* TiNbAl6 [C2/m], neutral V_Al (next to 8 Al, 2 Nb and 2 Ti), 24-atom simulation cell, with respect to the elemental phases: PET-OMAD-S (machine-learned potential) E_f 2.2 eV
* Rb2AuCl [R-3m], neutral V_Cl, 28-atom simulation cell, with respect to the elemental phases: r2SCAN E_f 4.6 eV
* BaH4O3 [Pmc21], neutral O_i, 32-atom simulation cell, with respect to the elemental phases: HSE06 E_f 1.1 eV
* BaLaPt8B2 [P6/mmm], neutral C_i, 36-atom simulation cell, with respect to the elemental phases: PBEsol E_f 3.1 eV
* HfZr6In [P4/mmm], neutral Hf_i, 32-atom simulation cell, with respect to the elemental phases: r²SCAN+SOC (remark: doubtful: it includes the strain energy of another functional's geometry) E_f 3.4 eV
* Hf3S4Se2 [P31m], neutral S interstitial, 27-atom cell, from the pure elements: PET-OMAD-S+D3(BJ) (machine-learned potential) E_f 1.3 eV
* Cd6SnO8 [Fm-3m], neutral O vacancy (5-fold site), 30-atom cell, from the pure elements: r2SCAN E_f 3.8 eV
* Bi2WO6 [P42/mnm], neutral H_i, 36-atom simulation cell, with respect to the elemental phases: PBEsol E_f 2.2 eV
* Ga3BN2As2 [Cm], neutral N_B, 32-atom simulation cell, with respect to the elemental phases: vdW-DF-cx (remark: doubtful: it includes the strain energy of another functional's geometry) E_f 3.3 eV
* La2ScAlO6 [R3], neutral O_i, 30-atom simulation cell, with respect to the elemental phases: vdW-DF-C09 (remark: doubtful: it includes the strain energy of another functional's geometry) E_f -0.2 eV
* Cs5KBi2 [P-6m2], neutral K_Cs (next to 3 Bi and 6 Cs), 32-atom simulation cell, with respect to the elemental phases: HSE06 (remark: doubtful: it includes the strain energy of another functional's geometry) E_f -0.2 eV
* NaICl2 [R-3m], neutral V_Na, 28-atom simulation cell, with respect to the elemental phases: r²SCAN+D3(BJ) (remark: doubtful: it includes the strain energy of another functional's geometry) E_f 3.9 eV
* Sr2Ag4In3Al [P-4m2], neutral Ag_In (4-fold site), 30-atom simulation cell, with respect to the elemental phases: r2SCAN E_f 0.6 eV
* BaRhPtIn2 [P4/nmm], neutral Pt vacancy, 30-atom cell, from the pure elements: PBEsol E_f 1.6 eV
* Au8Ag3Ga2 [Cmmm], neutral Ag-on-Au antisite (9-fold site), 26-atom cell, from the pure elements: r2SCAN E_f 0.2 eV
* PtAgCuAl3 [Pmm2], neutral Al vacancy (site 1 of 3), 24-atom cell, from the pure elements: PBEsol (remark: doubtful) E_f 2.5 eV
* Nb4B2SnP [P-6m2], neutral V_P, 32-atom simulation cell, with respect to the elemental phases: PBEsol E_f 3.9 eV
* NiPt [P2/m], neutral V_Pt (site 2 of 3), 36-site supercell, μ_Ni at the Ni-rich limit: PET-OMat-S (machine-learned potential) E_f 1.5 eV
* Ti6IrPd [Pm-3], neutral Pd vacancy, 32-atom cell, from the pure elements: PBEsol E_f 4.3 eV
* Zr8C3N4 [C2/m], neutral N interstitial, 30-atom cell, from the pure elements: r2SCAN E_f -3.8 eV
* RbMg4Sb3 [P4/mmm], neutral Cu_i, 32-atom simulation cell, with respect to the elemental phases: SevenNet-0 (machine-learned potential) E_f 0.5 eV
* PtPd5As [P4/mmm], neutral V_Pd (11-fold site), 28-atom simulation cell, with respect to the elemental phases: HSE06 (remark: doubtful: it includes the strain energy of another functional's geometry) E_f 1.4 eV
* Ti3PtSe6 [R-3], neutral O interstitial, 30-atom cell, from the pure elements: r2SCAN E_f -1.1 eV
* ZrTiPd14 [P4/mmm], neutral V_Pd (site 4 of 5), 32-atom simulation cell, with respect to the elemental phases: r²SCAN-L (remark: doubtful: it includes the strain energy of another functional's geometry) E_f 1.2 eV
* Ca3AuIn3Ge2 [P31m], neutral Au_In, 27-atom simulation cell, with respect to the elemental phases: r2SCAN E_f -0.1 eV
* VMo2NbS8 [Cm], neutral v_S (site 8 of 8), 24-atom simulation cell, with respect to the elemental phases: r²SCAN+D3(BJ) E_f 2.5 eV
* Ca2SnS4 [Ama2], neutral V_S (site 3 of 3), 28-atom simulation cell, with respect to the elemental phases: LAK (remark: doubtful: it includes the strain energy of another functional's geometry) E_f 1.4 eV
* MgScCrS4 [Imma], neutral Cr_Mg, 28-atom simulation cell, with respect to the elemental phases: PBEsol E_f 2.4 eV
* HfZrCGe [P-6m2], neutral C vacancy, 32-atom cell, from the pure elements: HSE06 (remark: doubtful: it includes the strain energy of another functional's geometry) E_f 3.4 eV
* Ti6Ge2Si [P31m], neutral Ti_Ge, 54-atom simulation cell, with respect to the elemental phases: MS-B86bl (remark: doubtful: it includes the strain energy of another functional's geometry) E_f 3.3 eV
* Be12Pd [I4/mmm], neutral V_Be (site 2 of 3), 52-site supercell, μ_Be at the Be-rich limit: PBEsol E_f 0.4 eV
* TaNbW2S8 [P3m1], neutral W vacancy (site 1 of 2), 36-atom cell, from the pure elements: HSE06 (remark: doubtful: it includes the strain energy of another functional's geometry) E_f 6.1 eV